Computed values

| crystal | system | theory | result |
|---|---|---|---|
| third transition state in the aqueous cleavage of the Si-N bond of SiH(NH2)2-NHSiH3 (a cluster model of hydrogen-rich nitride or polysilazane) by OH⁻ | 3 further explicit waters, etchant at 1 mol/L, associative path; at this point: Si-N breaks | ωB97M-V/SMD//B3LYP-D4 | Si–N(leaving group) Wiberg bond index 0.17; intrinsic atomic orbital partial charge on the central silicon atom 1.51 e; partial charge on the leaving nitrogen from intrinsic atomic orbital analysis -0.99 e |
| fourth transition state in the aqueous cleavage of the Si-N bond of Si(NH2)2F-NHSiH3 (a cluster model of silicon nitride) by HF2⁻ | 2 further explicit waters, etchant at 1 mol/L, associative path; at this point: H transfer | ωB97M-V/SMD//B3LYP-D4 | Si–N(leaving group) Wiberg bond index 0.50; intrinsic atomic orbital partial charge on the central silicon atom 1.86 e; partial charge on the leaving nitrogen from intrinsic atomic orbital analysis -1.03 e |
| the first transition state in the aqueous cleavage of the Si-N bond of Si(OH)3-NH2 (a cluster model of silicon nitride) by F⁻ with NH4⁺ | 3 further explicit waters, etchant at 1 mol/L, its parts already together, associative path; at this point: Si-F forms and H transfer | ωB97M-V/SMD//B3LYP-D4 | Si–N(leaving group) Wiberg bond index 0.46; intrinsic atomic orbital partial charge on the central silicon atom 1.85 e; partial charge on the leaving nitrogen from intrinsic atomic orbital analysis -0.78 e; Wiberg bond index (WBI) for the incipient Si–F bond 0.19 |
| fifth intermediate in the aqueous cleavage of the Si-N bond of Si(NHSiH3)(NH2)2-NHSiH3 (a cluster model of silicon nitride) by HF2⁻ | 3 further explicit waters, etchant at 1 mol/L, associative path; at this point: adduct | ωB97M-V/SMD//B3LYP-D4 | Si–N(leaving group) Wiberg bond index 0.38; intrinsic atomic orbital partial charge on the central silicon atom 1.75 e; partial charge on the leaving nitrogen from intrinsic atomic orbital analysis -0.95 e; Si-F WBO (newly formed bond) 0.47 |
| the fourth intermediate in the aqueous cleavage of the Si-N bond of SiF3-N(SiH3)2 (a cluster model of silicon nitride) by HF with acetic acid | 3 further explicit waters, etchant at 1 mol/L, its parts already together, associative path; at this point: adduct | ωB97M-V/SMD//B3LYP-D4 | Si–N(leaving group) Wiberg bond index 0.40; intrinsic atomic orbital partial charge on the central silicon atom 1.95 e; partial charge on the leaving nitrogen from intrinsic atomic orbital analysis -1.09 e; Si-O WBO (newly formed bond) 0.55 |
| second Si–N cleavage intermediate of Si(OH)F₂-NHSiH₃ (SiN_x cluster model) in aqueous medium with HF as the attacking reagent | 3 further explicit waters, etchant at 1 mol/L, associative path; at this point: adduct | ωB97M-V/SMD//B3LYP-D4 | Si–N(leaving group) Wiberg bond index 0.43; intrinsic atomic orbital partial charge on the central silicon atom 2.01 e; partial charge on the leaving nitrogen from intrinsic atomic orbital analysis -0.94 e |
| second intermediate in the aqueous cleavage of the Si-N bond of Si(OH)3-NH2 (a cluster model of silicon nitride) by water (helped by ethylenediamine) | 3 further explicit waters, etchant at 1 mol/L, associative path; at this point: adduct | ωB97M-V/SMD//B3LYP-D4 | Si–N(leaving group) Wiberg bond index 0.39; intrinsic atomic orbital partial charge on the central silicon atom 1.84 e; partial charge on the leaving nitrogen from intrinsic atomic orbital analysis -0.76 e |
| intermediate in the aqueous cleavage of the Si-N bond of Si(CH3)(OH)2-NHSiH3 (a cluster model of SiCN) by acid hydrolysis with H3O⁺ | 3 further explicit waters, etchant at 1 mol/L, associative path; at this point: adduct | ωB97M-V/SMD//B3LYP-D4 | Si–N(leaving group) Wiberg bond index 0.42; intrinsic atomic orbital partial charge on the central silicon atom 1.75 e; partial charge on the leaving nitrogen from intrinsic atomic orbital analysis -0.93 e |